Simulation summary

TaNbRu₃ (space group Cmcm, orthorhombic) by PET-MAD-S 1.6 (machine-learned potential) => V/N 15.7 Å³ per atom